Simulation summary

crystal & case & functional & remark & electron optical effective mass (undoped host, same electron concentration, jellium background) [m_0] & unscreened plasma frequency of the undoped host with the same number of electrons in a jellium background [eV] \\
\hline
bromine-doped 2H-MoSe$_2$ (P63/mmc) at a doping level of 3.2×10²⁰ atoms/cm³ (1% Se-site substitution) & ordered uncharged dopants in a bulk layered crystal, r2SCAN+rVV10-optimized lattice of the undoped material, spin-orbit effects ignored & r2SCAN on r2SCAN+rVV10 geometries & the same calculation in HSE06 missed its lab check; the sampled k-points may miss some valleys & 0.636 & 0.837 \\